CrAs₂ (Cmc2₁) by r²SCAN → density 7.299 g/cm³, mean distance to the nearest neighbour 2.440 Å, lattice constant a 3.080 Å, lattice constant b 11.42 Å, lattice constant c 5.221 Å, shortest distance from Cr to another atom 2.470 Å
Sn₄ZnSe₂Te₃ (R3m) by evGW0@r2SCAN → calculated smallest direct gap 0.869 eV